Computed values

- α-cristobalite SiO2(101) with 4.9 ≡Si-OH per nm² (one OH per surface Si bearing it), etch step (*O)3Si(OH) + HCl(g) + H2O(g) → (*O)3SiCl + H2O(g) + H2O(g) (HCl replacing OH, with H2O as the proton's relay), 1.63 nm² cell: r2SCAN+rVV10 (remark: the saddle covers only a later part of the step) lower bound on the imaginary-mode wavenumber of the transition state 106 cm-1
- H-covered Si(001)-2×1, strained by +3.0% in its plane, reaction Si3H8(g) + H* → SiH3* + Si2H6(g) (exchange with a surface group; the molecule's Si atom gives one of its own H atoms to the leaving group, and takes the surface's) at a surface Si atom, 2.51 nm² cell: r2SCAN+rVV10 lower bound on ν‡ (imaginary mode, absolute value) 77 cm-1
- Si3N4 (amorphous, surface NH2: 4.3 nm⁻², surface NH: 4.3 nm⁻²), etch step (*N)2(*NH)Si(NH2) + HF(g) + HF(g) → (*N)2SiF(NH2)···*NH2 + HF(g) (HF adding across the Si-N back bond (to *NH), with a second HF as the proton's relay), at the Si that starts bonded to N at 1.71, N at 1.71, N at 1.81 and N at 1.85 Å, 1.16 nm² cell: r2SCAN+rVV10 (remark: one patch of a glass that a learned potential made; one site of one small amorphous model; the saddle covers only a later part of the step; the surface is metastable, as it has a lower form; so low a frequency is only rough) lower bound for the imaginary wavenumber at the transition state 187 cm-1
- (2×1)-reconstructed Ge(100) surface with each dimer atom capped by a single H, etch step (*Ge)2(*GeH)GeH + H2O(g) + NH3(g) → (*Ge)2(*GeH)Ge(OH) + H2(g) + NH3(g) (H2O replacing H, with NH3 as the proton's relay), 1.28 nm² cell: r2SCAN+rVV10 lower bound for the imaginary wavenumber at the transition state 725 cm-1
- Si0.5Ge0.5(100)-(2×1), with one H on each dimer atom, etch step (*Ge)2(*GeH)Si(OH) + H2O(g) → (*Ge)(*GeH)Si(OH)2 + *GeH (H2O breaking the Si-Ge back bond), at the Si that starts bonded to O at 1.66, Ge at 2.39, Ge at 2.39 and Ge at 2.46 Å, whose 2.39 Å bond breaks, 1.22 nm² cell: r2SCAN+rVV10 (remark: one random arrangement of the alloy; so low a frequency is only rough) lower bound for the imaginary wavenumber at the transition state 135 cm-1